Relaxed structures from a DFT study of a C vacancy near the interface of nitrided SiO2 on the polar faces of 4H-SiC

They can include metastable forms and reference structures, such as a clean host or a free molecule. Learned potentials proposed many of the starting structures, and made any amorphous part.

A periodic cell (C82H3N13O62Si122, charge +1, net moment 1 μB), relaxed in r2SCAN:
282
Lattice="11.0972 0 0 -0.4268 11.089 0 -0.4669 -0.38 26.8402" pbc="T T T"
C 7.987 0.714 0.542
C 2.028 2.059 0.711
C 3.357 7.27 0.705
C 0.25 7.945 0.683
C 10.13 2.954 0.792
N 5.014 1.378 0.913
C 1.219 5.063 0.861
N 8.357 8.767 0.886
N 5.431 9.53 0.877
N 2.466 10.248 0.943
N 10.545 10.972 0.892
N 7.093 3.661 0.951
N 4.218 4.317 0.957
N 9.206 5.846 0.997
O 6.351 6.602 0.969
Si 9.733 1.144 1.308
Si 6.683 1.91 1.343
Si 10.065 9.287 1.288
Si 7.115 10.023 1.268
Si 1.583 0.325 1.364
Si 3.762 2.587 1.35
Si 0.767 3.335 1.425
Si 8.788 4.145 1.437
Si 5.838 4.764 1.44
Si 2.945 5.523 1.438
Si 8.053 7.098 1.424
Si 5.033 7.872 1.362
Si 2.028 8.554 1.351
Si 4.143 10.758 1.365
Si -0.155 6.261 1.465
C 1.585 0.383 3.247
C 9.691 1.144 3.209
C 6.717 1.878 3.229
C 3.719 2.607 3.243
C 4.998 7.792 3.226
C 2.004 8.505 3.237
C 10.131 9.244 3.199
C 7.138 10.043 3.187
C 4.153 10.745 3.246
C 0.75 3.341 3.289
C 8.835 4.1 3.295
C 5.863 4.864 3.278
C 2.886 5.572 3.296
C -0.121 6.293 3.31
C 7.974 7.069 3.273
Si 8.848 10.499 3.85
Si 6.285 0.158 3.881
Si 3.293 0.882 3.89
Si 0.307 1.612 3.888
Si 8.416 2.363 3.892
Si 5.429 3.102 3.891
Si 2.455 3.836 3.917
Si 10.554 4.567 3.927
Si 7.567 5.34 3.929
Si 4.579 6.077 3.921
Si 1.593 6.795 3.915
Si 9.698 7.549 3.908
Si 6.708 8.32 3.884
Si 3.71 9.028 3.886
Si 0.727 9.746 3.878
C 6.282 0.151 5.777
C 3.296 0.885 5.78
C 0.306 1.616 5.775
C 8.417 2.361 5.779
C 5.438 3.11 5.776
C 2.452 3.843 5.794
C 10.553 4.578 5.8
C 7.56 5.335 5.8
C 4.584 6.073 5.796
C 1.59 6.799 5.798
C 9.69 7.545 5.788
C 6.701 8.294 5.777
C 3.716 9.016 5.781
C 0.731 9.744 5.771
C 8.843 10.489 5.751
Si 1.586 0.38 6.401
Si 9.696 1.119 6.398
Si 6.713 1.873 6.417
Si 3.732 2.611 6.413
Si 0.74 3.343 6.413
Si 8.838 4.093 6.412
Si 5.856 4.835 6.429
Si 2.877 5.571 6.423
Si -0.125 6.312 6.417
Si 7.984 7.06 6.427
Si 4.998 7.795 6.428
Si 2.01 8.522 6.43
Si 10.122 9.267 6.416
Si 7.135 10.013 6.413
Si 4.147 10.743 6.419
C 1.589 0.374 8.277
C 9.694 1.114 8.272
C 6.71 1.873 8.303
C 3.738 2.613 8.287
C 0.74 3.346 8.288
C 8.831 4.098 8.279
C 5.852 4.831 8.31
C 2.881 5.571 8.296
C -0.13 6.318 8.288
C 7.985 7.054 8.313
C 4.996 7.787 8.312
C 2.009 8.52 8.322
C 10.123 9.269 8.305
C 7.131 10.005 8.301
C 4.144 10.738 8.31
Si -0.113 -0.096 8.94
Si 7.99 0.64 8.939
Si 5.001 1.376 8.944
Si 2.038 2.088 8.892
Si 10.097 2.847 8.873
Si 7.135 3.602 8.942
Si 1.167 5.104 8.898
Si 9.272 5.813 8.941
Si 8.416 8.782 8.946
Si 4.148 4.336 8.954
Si 6.276 6.556 8.952
Si 3.291 7.288 8.964
Si 0.295 8.031 8.959
Si 5.424 9.505 8.952
Si 2.434 10.245 8.96
C 10.089 2.844 10.72
C -0.106 -0.089 10.842
C 7.991 0.642 10.833
C 4.996 1.375 10.836
C 2.047 2.077 10.751
C 7.141 3.606 10.833
C 1.168 5.115 10.757
C 9.274 5.809 10.839
C 6.278 6.553 10.844
C 8.418 8.787 10.836
C 5.417 9.492 10.849
C 4.15 4.337 10.859
C 3.282 7.279 10.868
C 0.282 8.026 10.864
C 2.426 10.237 10.868
Si 0.735 3.343 11.163
Si 9.712 1.152 11.446
Si 6.703 1.881 11.45
Si 8.868 4.072 11.45
Si 7.993 7.056 11.448
Si 1.592 0.402 11.511
Si 3.707 2.608 11.47
Si 5.868 4.83 11.488
Si 2.848 5.548 11.501
Si -0.119 6.285 11.5
Si 4.989 7.76 11.504
Si 1.987 8.504 11.498
Si 10.121 9.288 11.487
Si 7.123 10.008 11.463
Si 4.143 10.734 11.47
C 0.736 3.336 12.886
C 9.728 1.178 13.343
C 6.687 1.89 13.317
C 7.999 7.065 13.311
C 7.114 10.016 13.348
C 3.691 2.618 13.377
C 8.903 4.058 13.369
C 5.906 4.838 13.399
C 2.829 5.51 13.438
C 4.97 7.73 13.424
C 1.969 8.493 13.381
C 10.114 9.318 13.396
C 4.14 10.718 13.358
C 1.593 0.422 13.499
C -0.128 6.26 13.453
Si 0.361 1.845 13.911
Si 8.408 2.365 13.94
Si 2.216 3.742 13.902
Si -0.372 4.39 13.916
Si 7.662 5.338 13.937
Si 3.685 8.991 13.942
Si 6.259 0.165 13.953
Si 3.336 0.894 14.012
Si 5.426 3.134 13.999
Si 9.676 7.59 13.975
Si 6.701 8.272 13.983
Si 8.807 10.56 13.957
Si 4.556 5.97 14.07
Si 1.568 6.739 14.094
Si 0.718 9.75 14.085
C 0.739 3.305 15.208
H 6.711 8.268 15.464
O 3.64 0.973 15.635
O 8.391 2.193 15.579
O 7.939 5.464 15.554
O 3.485 8.951 15.565
O 8.56 10.742 15.593
N 6.306 0.41 15.696
O 4.566 5.686 15.711
N 9.494 7.786 15.688
N 5.383 3.106 15.76
N 0.733 9.433 15.835
N 1.631 6.8 15.872
Si 7.926 0.755 16.207
Si 5.061 1.464 16.295
H 0.724 3.279 16.297
Si 2.133 8.441 16.307
Si 8.98 6.325 16.449
Si 5.02 4.496 16.747
O 10.355 5.449 16.697
Si -0.628 8.785 16.719
Si 0.605 6.26 17.185
O 6.126 5.158 17.748
O 0.022 7.686 17.738
O 7.916 0.861 17.788
O 3.909 3.924 17.829
O 8.232 6.752 17.788
O 2.593 8.406 17.833
O 4.9 1.504 17.909
O 9.756 9.697 17.854
O 1.14 5.651 18.614
Si 6.879 6.338 18.558
Si 3.985 2.577 18.74
O 5.955 7.664 18.705
O 0.261 0.659 18.87
O 2.504 1.981 18.971
Si 9.996 10.471 19.248
Si 7.609 0.378 19.29
O 6.019 10.331 19.34
Si 2.459 8.845 19.367
O 2.056 10.41 19.367
Si 1.717 0.733 19.583
O 8.987 -0.245 19.824
Si 5.525 8.826 19.75
O 7.434 5.822 19.986
Si 0.677 6.368 20.034
O 3.936 8.771 20.01
O 1.418 7.832 20.104
O 7.386 1.727 20.153
O 4.637 2.779 20.195
O 10.138 6.196 20.178
O -0.389 9.801 20.586
Si 8.794 5.51 20.81
O 8.89 3.879 20.926
O 1.443 0.839 21.195
O 6.209 8.425 21.154
Si 7.883 2.685 21.373
O 1.226 5.636 21.382
Si 5.098 2.543 21.714
Si 0.219 10.656 21.846
O 6.497 3.341 21.947
O 5.437 1.005 22.128
O 7.64 10.322 22.214
O 8.569 6.105 22.296
O 8.607 1.781 22.514
Si 6.589 9.148 22.527
O 3.891 2.974 22.689
O 10.544 0.048 22.799
O 1.263 9.87 22.819
Si 8.98 0.285 23.015
Si 1.31 5.736 22.981
O 5.306 9.778 23.278
Si 5.277 0.209 23.527
O 1.789 4.301 23.524
O 2.368 6.854 23.481
O 7.214 8.057 23.496
Si 7.779 6.57 23.607
O -0.073 6.111 23.72
O 3.719 0.207 23.886
Si 5.02 5.763 23.869
Si 3.139 3.56 23.98
O 6.609 5.528 24.017
Si 2.051 10.318 24.167
O 8.639 -0.002 24.595
O 4.649 7.189 24.62
O 4.205 4.579 24.67
O 6.142 0.859 24.763
Si 3.063 7.486 24.79
O 8.742 6.665 24.883
O 2.639 9.022 24.926
O 2.631 2.481 25.068
Si 10.196 6.061 25.099
O 1.509 0.075 25.152
O -0.065 2.134 25.209
O 8.264 2.372 25.35
Si 7.601 0.866 25.494
O 9.98 4.479 25.461
Si 1.407 1.607 25.674
Si 9.732 2.914 25.806
O 2.619 6.695 26.147
O -0.17 7.123 26.128
H 0.807 4.682 26.611

A periodic cell (C82H3N13O62Si122, charge -2), relaxed in r2SCAN:
282
Lattice="11.0972 0 0 -0.4268 11.089 0 -0.4669 -0.38 26.8402" pbc="T T T"
C 8.003 0.682 0.563
C 1.997 2.011 0.701
C 4.585 6.364 0.711
C 0.125 7.96 0.665
C 10.137 2.957 0.81
C 1.285 5.097 0.82
N 5.044 1.246 0.94
N 4.179 3.942 0.882
N 8.411 8.861 0.893
N 5.459 9.51 0.919
N 2.453 10.295 0.931
N 10.556 10.975 0.911
N 7.12 3.5 1.016
Si 5.736 4.801 0.993
N 9.166 5.85 1.022
Si 1.923 8.613 1.077
Si 9.743 1.145 1.31
Si 3.186 5.364 1.313
Si 10.045 9.308 1.305
Si 7.124 10.019 1.275
Si 1.575 0.329 1.369
Si 6.698 1.865 1.375
Si 3.763 2.397 1.362
Si 0.797 3.356 1.397
Si 8.724 4.13 1.426
Si -0.183 6.249 1.435
Si 7.948 7.198 1.433
Si 5.458 7.731 1.419
Si 4.183 10.672 1.377
C 2.075 8.43 3.071
C 9.716 1.123 3.22
C 5.91 4.818 3.184
C 2.958 5.496 3.234
C 10.168 9.223 3.215
C 7.175 10.017 3.221
C 1.611 0.352 3.257
C 6.735 1.812 3.264
C 3.741 2.518 3.265
C 0.783 3.318 3.275
C 8.86 4.072 3.302
C -0.081 6.262 3.29
C 8.041 7.061 3.326
C 5.104 7.77 3.294
C 4.173 10.684 3.267
Si 5.47 3.1 3.824
Si 4.659 6.023 3.838
Si 1.666 6.728 3.803
Si 3.77 8.95 3.821
Si 0.786 9.689 3.811
Si 6.306 0.109 3.891
Si 3.327 0.823 3.898
Si 0.335 1.589 3.87
Si 8.429 2.341 3.879
Si 2.505 3.795 3.874
Si 10.577 4.541 3.895
Si 7.567 5.314 3.874
Si 9.74 7.513 3.897
Si 6.768 8.29 3.925
Si 8.88 10.476 3.85
C 1.636 6.763 5.742
C 0.779 9.699 5.739
C 6.308 0.111 5.799
C 3.327 0.841 5.796
C 0.337 1.586 5.774
C 8.445 2.331 5.784
C 5.466 3.079 5.759
C 2.484 3.806 5.78
C 10.586 4.548 5.79
C 7.589 5.308 5.79
C 4.623 6.033 5.771
C 9.739 7.515 5.795
C 6.751 8.271 5.822
C 3.742 8.971 5.76
C 8.879 10.463 5.766
Si 1.619 0.34 6.373
Si 9.725 1.095 6.383
Si 6.732 1.846 6.393
Si 3.767 2.579 6.381
Si 0.774 3.317 6.386
Si 8.863 4.071 6.382
Si 5.886 4.804 6.391
Si 2.921 5.539 6.372
Si -0.076 6.282 6.377
Si 8.025 7.025 6.41
Si 5.031 7.753 6.393
Si 2.05 8.476 6.388
Si 10.165 9.234 6.389
Si 7.17 9.985 6.417
Si 4.172 10.694 6.401
C 1.612 0.342 8.271
C 9.72 1.091 8.275
C 6.733 1.849 8.302
C 3.764 2.585 8.281
C 0.767 3.32 8.284
C 8.859 4.074 8.273
C 5.878 4.805 8.303
C 2.908 5.545 8.278
C -0.094 6.29 8.276
C 8.018 7.026 8.317
C 5.022 7.758 8.307
C 2.035 8.487 8.309
C 10.155 9.244 8.3
C 7.16 9.984 8.317
C 4.168 10.704 8.312
Si -0.088 -0.121 8.922
Si 8.014 0.62 8.928
Si 5.025 1.349 8.925
Si 2.064 2.062 8.87
Si 10.123 2.825 8.856
Si 7.159 3.58 8.921
Si 4.173 4.312 8.929
Si 1.198 5.079 8.876
Si 9.303 5.788 8.919
Si 6.302 6.529 8.931
Si 3.317 7.259 8.94
Si 0.324 8.003 8.937
Si 8.445 8.756 8.931
Si 5.449 9.476 8.938
Si 2.457 10.212 8.94
C 2.067 2.056 10.744
C 10.11 2.826 10.716
C -0.088 -0.108 10.84
C 8.01 0.626 10.835
C 5.014 1.353 10.834
C 7.161 3.588 10.829
C 1.19 5.095 10.751
C 9.299 5.79 10.836
C 6.298 6.535 10.84
C 8.438 8.769 10.836
C 5.435 9.473 10.85
C 4.168 4.319 10.856
C 3.3 7.259 10.865
C 0.302 8.006 10.862
C 2.443 10.213 10.867
Si 0.756 3.324 11.148
Si 9.73 1.135 11.432
Si 6.72 1.865 11.438
Si 8.887 4.055 11.432
Si 8.013 7.037 11.433
Si 1.611 0.383 11.493
Si 3.726 2.59 11.455
Si 5.886 4.813 11.473
Si 2.865 5.532 11.49
Si -0.097 6.266 11.488
Si 5.006 7.742 11.489
Si 2.004 8.48 11.492
Si 10.139 9.271 11.473
Si 7.14 9.991 11.452
Si 4.159 10.714 11.461
C 0.752 3.323 12.878
C 9.741 1.167 13.339
C 6.697 1.88 13.315
C 8.013 7.052 13.305
C 7.122 10.006 13.348
C 3.705 2.605 13.375
C 8.916 4.046 13.361
C 5.92 4.828 13.398
C 2.837 5.5 13.448
C 4.981 7.72 13.421
C 1.977 8.474 13.391
C 10.124 9.309 13.392
C 4.147 10.704 13.363
C 1.607 0.411 13.497
C -0.114 6.247 13.46
Si 0.373 1.833 13.901
Si 8.42 2.355 13.926
Si 2.229 3.73 13.896
Si -0.36 4.377 13.904
Si 7.679 5.328 13.931
Si 3.692 8.975 13.945
Si 6.263 0.158 13.952
Si 3.347 0.884 14.011
Si 5.437 3.127 13.994
Si 9.688 7.58 13.965
Si 6.713 8.259 13.973
Si 8.813 10.553 13.95
Si 4.569 5.963 14.057
Si 1.573 6.722 14.124
Si 0.727 9.742 14.076
C 0.745 3.296 15.202
H 6.725 8.251 15.455
O 3.643 0.976 15.642
O 8.397 2.197 15.57
O 7.969 5.454 15.551
O 3.484 8.932 15.573
O 8.55 10.748 15.589
N 6.298 0.419 15.701
O 4.574 5.7 15.703
N 9.506 7.786 15.678
N 5.384 3.117 15.763
N 0.731 9.443 15.83
N 1.613 6.799 15.927
Si 7.919 0.766 16.202
Si 5.056 1.48 16.309
H 0.727 3.274 16.292
Si 2.123 8.449 16.319
Si 8.981 6.34 16.456
Si 5.025 4.516 16.741
Si 10.455 8.812 16.707
O 10.346 5.47 16.773
Si 0.58 6.299 17.278
O 6.127 5.197 17.731
O 7.884 0.901 17.779
O 3.91 3.967 17.827
O 8.202 6.815 17.761
O -0.011 7.742 17.762
O 9.719 9.742 17.815
O 4.889 1.551 17.926
O 2.561 8.466 17.851
Si 6.862 6.386 18.549
O 5.929 7.71 18.695
O 0.254 0.701 18.783
Si 3.974 2.632 18.764
O 1.044 5.738 18.758
O 2.479 2.048 18.938
Si 9.972 10.534 19.201
Si 7.58 0.441 19.295
O 6.007 10.373 19.344
Si 2.432 8.925 19.383
O 2.063 10.5 19.369
Si 1.682 0.804 19.553
O 8.976 -0.164 19.794
Si 5.51 8.866 19.762
O 7.414 5.86 19.957
O 3.916 8.825 20.003
O 7.358 1.801 20.133
O 1.359 7.958 20.118
O 4.569 2.861 20.234
Si 0.605 6.495 20.187
O 10.062 6.311 20.386
O -0.416 9.878 20.533
O 8.874 3.935 20.941
Si 8.684 5.567 20.927
O 1.348 0.943 21.142
O 6.193 8.448 21.151
Si 7.84 2.752 21.377
O 1.221 5.903 21.558
Si 5.051 2.719 21.78
Si 0.157 10.741 21.812
O 6.481 3.483 21.899
O 5.431 1.19 22.178
O 7.588 10.359 22.176
O 8.192 6.04 22.378
O 8.528 1.818 22.507
Si 6.529 9.194 22.538
O 1.231 9.962 22.733
O 10.469 0.103 22.75
O 3.887 3.23 22.751
Si 8.904 0.32 23.015
Si 1.148 5.841 23.183
O 5.215 9.881 23.17
Si 5.225 0.305 23.524
O 1.624 4.343 23.522
O 7.133 8.137 23.544
O -0.353 6.124 23.708
Si 7.383 6.545 23.701
O 3.644 0.366 23.758
Si 3.003 3.678 24.041
O 2.096 6.877 23.966
O 6.044 5.767 24.055
Si 2.021 10.432 24.089
O 8.564 -0.009 24.573
O 6.092 0.845 24.798
O 2.718 9.209 24.804
O 3.847 4.698 24.9
O 8.42 6.502 24.931
O 2.512 2.464 24.976
O 1.425 0.095 25.076
Si 9.931 6.046 25.122
O 4.407 7.263 25.148
O -0.136 2.12 25.209
Si 2.855 7.66 25.169
O 8.228 2.339 25.352
Si 5.002 5.73 25.417
Si 7.558 0.849 25.545
O 9.903 4.454 25.463
Si 1.34 1.604 25.675
Si 9.678 2.899 25.841
O -0.428 7.15 26.094
O 6.077 4.966 26.407
H 0.803 4.693 26.567
O 2.182 7.51 26.647

A periodic cell (C82H3N13O62Si122, charge +1, net moment 1 μB), relaxed in r2SCAN:
282
Lattice="11.0972 0 0 -0.4268 11.089 0 -0.4669 -0.38 26.8402" pbc="T T T"
C 7.98 0.716 0.543
C 2.022 2.058 0.703
C 3.338 7.269 0.712
C 0.219 7.949 0.68
C 10.123 2.955 0.791
N 5.005 1.381 0.914
C 1.208 5.069 0.864
N 8.351 8.778 0.89
N 5.42 9.543 0.883
N 2.457 10.249 0.943
N 10.537 10.976 0.896
N 7.086 3.658 0.951
N 4.203 4.317 0.958
N 9.191 5.85 0.996
O 6.353 6.657 1.01
Si 9.726 1.147 1.311
Si 6.674 1.909 1.344
Si 2.012 8.555 1.347
Si 10.053 9.295 1.299
Si 7.106 10.03 1.272
Si 1.575 0.327 1.365
Si 3.751 2.586 1.35
Si 0.76 3.337 1.422
Si 8.781 4.148 1.435
Si 5.827 4.759 1.433
Si 2.932 5.526 1.446
Si 8.047 7.113 1.438
Si 5.023 7.885 1.365
Si 4.134 10.762 1.368
Si -0.169 6.264 1.464
C 1.576 0.388 3.248
C 9.681 1.147 3.211
C 6.708 1.881 3.23
C 3.709 2.61 3.243
C 4.982 7.8 3.23
C 1.989 8.509 3.236
C 10.121 9.25 3.207
C 7.128 10.048 3.191
C 4.142 10.749 3.248
C 0.742 3.344 3.287
C 8.827 4.103 3.294
C 5.855 4.869 3.273
C 2.877 5.574 3.301
C -0.13 6.298 3.31
C 7.971 7.077 3.284
Si 6.274 0.162 3.883
Si 3.284 0.886 3.892
Si 0.298 1.616 3.889
Si 8.407 2.367 3.892
Si 5.421 3.106 3.89
Si 2.446 3.839 3.918
Si 10.546 4.571 3.926
Si 7.56 5.345 3.929
Si 4.57 6.083 3.921
Si 1.582 6.799 3.916
Si 9.691 7.554 3.915
Si 6.697 8.324 3.887
Si 3.697 9.032 3.888
Si 0.717 9.751 3.881
Si 8.838 10.504 3.854
C 6.273 0.155 5.779
C 3.288 0.889 5.782
C 0.298 1.619 5.775
C 8.41 2.365 5.779
C 5.43 3.114 5.775
C 2.444 3.846 5.795
C 10.545 4.581 5.799
C 7.553 5.338 5.8
C 4.577 6.076 5.795
C 1.582 6.803 5.799
C 9.684 7.549 5.793
C 6.692 8.298 5.779
C 3.706 9.02 5.782
C 0.723 9.748 5.773
C 8.834 10.493 5.754
Si 1.579 0.384 6.402
Si 9.688 1.123 6.399
Si 6.705 1.877 6.417
Si 3.724 2.615 6.413
Si 0.732 3.346 6.413
Si 8.831 4.096 6.412
Si 5.849 4.838 6.429
Si 2.87 5.574 6.422
Si -0.132 6.315 6.418
Si 7.976 7.063 6.428
Si 4.99 7.799 6.428
Si 2.001 8.526 6.431
Si 10.115 9.272 6.418
Si 7.127 10.017 6.415
Si 4.138 10.747 6.42
C 1.582 0.377 8.278
C 9.687 1.117 8.273
C 6.703 1.877 8.303
C 3.732 2.616 8.287
C 0.734 3.349 8.288
C 8.825 4.101 8.279
C 5.846 4.834 8.31
C 2.875 5.574 8.295
C -0.136 6.32 8.289
C 7.979 7.057 8.313
C 4.99 7.79 8.312
C 2.002 8.523 8.322
C 10.117 9.272 8.306
C 7.125 10.008 8.302
C 4.138 10.741 8.31
Si -0.119 -0.093 8.94
Si 7.984 0.643 8.939
Si 4.995 1.379 8.944
Si 2.033 2.091 8.892
Si 10.091 2.85 8.873
Si 7.129 3.605 8.942
Si 1.161 5.106 8.898
Si 9.266 5.816 8.941
Si 8.41 8.785 8.947
Si 4.142 4.339 8.954
Si 6.27 6.559 8.952
Si 3.285 7.291 8.964
Si 0.289 8.033 8.959
Si 5.418 9.508 8.953
Si 2.427 10.248 8.96
C 10.085 2.847 10.72
C -0.111 -0.086 10.842
C 7.986 0.644 10.833
C 4.991 1.377 10.835
C 2.043 2.079 10.75
C 7.137 3.608 10.833
C 1.163 5.117 10.756
C 9.27 5.811 10.839
C 6.274 6.555 10.844
C 8.413 8.789 10.837
C 5.412 9.495 10.849
C 4.145 4.339 10.858
C 3.278 7.281 10.867
C 0.278 8.028 10.864
C 2.422 10.24 10.867
Si 0.731 3.345 11.162
Si 9.707 1.154 11.446
Si 6.698 1.883 11.45
Si 8.864 4.074 11.449
Si 7.989 7.058 11.448
Si 1.587 0.405 11.51
Si 3.703 2.611 11.47
Si 5.863 4.832 11.488
Si 2.844 5.551 11.5
Si -0.123 6.287 11.5
Si 4.984 7.762 11.503
Si 1.983 8.506 11.497
Si 10.117 9.291 11.486
Si 7.118 10.01 11.463
Si 4.139 10.737 11.469
C 0.733 3.337 12.886
C 9.724 1.179 13.343
C 6.684 1.892 13.316
C 7.997 7.067 13.311
C 7.111 10.017 13.347
C 3.687 2.619 13.376
C 8.9 4.058 13.368
C 5.903 4.839 13.401
C 2.825 5.512 13.436
C 4.968 7.731 13.423
C 1.967 8.495 13.379
C 10.112 9.32 13.394
C 4.137 10.72 13.356
C 1.59 0.424 13.498
C -0.13 6.262 13.452
Si 0.357 1.847 13.91
Si 8.405 2.365 13.94
Si 2.212 3.744 13.901
Si -0.375 4.391 13.915
Si 7.66 5.34 13.937
Si 3.683 8.992 13.938
Si 6.256 0.167 13.953
Si 3.332 0.895 14.011
Si 5.422 3.134 13.998
Si 9.675 7.593 13.972
Si 6.698 8.273 13.982
Si 8.805 10.561 13.955
Si 4.552 5.97 14.068
Si 1.566 6.741 14.092
Si 0.718 9.752 14.083
C 0.736 3.307 15.207
H 6.709 8.269 15.463
O 3.635 0.971 15.635
O 8.387 2.193 15.579
O 7.948 5.464 15.552
O 3.489 8.953 15.562
O 8.558 10.741 15.591
N 6.303 0.41 15.697
O 4.555 5.683 15.709
N 9.501 7.788 15.685
N 5.376 3.104 15.758
N 0.738 9.436 15.831
N 1.635 6.804 15.869
Si 7.924 0.753 16.206
Si 5.056 1.462 16.297
H 0.721 3.281 16.296
Si 2.137 8.445 16.304
Si 8.987 6.328 16.446
Si 5.012 4.493 16.743
O 10.361 5.452 16.703
Si -0.62 8.786 16.715
Si 0.614 6.262 17.184
O 6.129 5.156 17.729
O 0.03 7.688 17.736
O 7.921 0.852 17.788
O 3.911 3.923 17.835
O 8.23 6.764 17.777
O 2.6 8.418 17.83
O 9.772 9.704 17.847
O 4.897 1.502 17.911
Si 6.879 6.332 18.542
O 1.163 5.657 18.61
O 5.953 7.653 18.708
Si 3.994 2.579 18.751
O 0.272 0.661 18.885
O 2.514 1.988 19.004
Si 10.01 10.466 19.249
Si 7.619 0.362 19.287
O 6.026 10.319 19.336
Si 2.469 8.85 19.365
O 2.071 10.416 19.375
Si 1.726 0.733 19.603
O 8.995 -0.266 19.82
Si 5.531 8.817 19.752
O 7.442 5.793 19.955
Si 0.689 6.372 20.027
O 3.942 8.766 20.013
O 10.151 6.184 20.141
O 1.425 7.838 20.097
O 7.401 1.706 20.155
O 4.662 2.786 20.199
O -0.379 9.789 20.584
Si 8.81 5.488 20.764
O 8.917 3.86 20.888
O 1.447 0.823 21.215
O 6.22 8.42 21.156
Si 7.913 2.671 21.36
O 1.226 5.664 21.392
Si 5.125 2.553 21.72
O 6.536 3.326 21.944
Si 0.226 10.632 21.854
O 5.433 1.007 22.136
O 8.584 6.092 22.244
O 7.622 10.353 22.204
O 8.653 1.787 22.507
Si 6.602 9.152 22.523
O 3.927 3.018 22.692
O 10.547 0.008 22.81
O 1.268 9.84 22.822
Si 8.988 0.285 23.015
Si 1.329 5.753 22.992
O 5.315 9.764 23.285
Si 5.278 0.197 23.527
O 1.77 4.294 23.509
Si 7.734 6.547 23.514
O 2.458 6.81 23.483
O 7.285 8.08 23.479
O 6.45 5.579 23.737
O -0.048 6.155 23.741
O 3.72 0.186 23.882
Si 3.121 3.559 23.965
Si 2.061 10.287 24.17
O 8.636 0.001 24.594
O 4.136 4.575 24.705
O 6.138 0.854 24.764
O 8.65 6.506 24.834
Si 3.086 7.447 24.819
Si 5.321 5.648 24.891
O 4.687 7.17 24.857
O 2.667 8.99 24.914
O 2.608 2.454 25.027
Si 10.157 6.044 25.083
O 1.518 0.042 25.159
O -0.083 2.087 25.207
O 8.255 2.375 25.348
Si 7.597 0.865 25.494
O 10.021 4.455 25.451
Si 1.401 1.581 25.663
Si 9.734 2.898 25.802
O -0.275 7.145 26.12
O 2.537 6.683 26.161
H 0.799 4.693 26.615
